Calculated properties

With r²SCAN, we obtain for Cu3Sn (P63/mmc) (element: Sn) a range of the isomer shifts of ¹¹⁹Sn's sites of 0.00 mm/s and a quadrupole splitting of ¹¹⁹Sn of 0.11 mm/s.